DFT results

compound	symmetry	system	method	result
Ca2Rh	No. 62	-	GGA-PBEsol	softest optical mode frequency at q = 0 (negative if unstable) 47.76 cm^-1
ordered Ga0.25Al0.75As0.5P0.5	No. 6	under uniaxial strain of -3% in the [010] direction	GGA-PBEsol	mean atomic volume 21 Å³/atom
oP10-iron tetraboride	-	under uniaxial strain of +3% in the [010] direction	OFR2	DOS near E_F (about ±0.2 eV) 0.337 states/eV per atom; strain energy per atom 12.61 meV/atom; longitudinal stress in uniaxial tension (+) or compression (−) 18.82 GPa
Ba2AgNiSb2	No. 187	-	GAM	ΔE_f -0.4 eV/atom